Simulation summary

With PBEsol, we obtain for the tetragonal SrCa5Zn4 (110) surface (P4/mmm) (10.4 Å film) a surface energy σ of 0.6 J/m^2.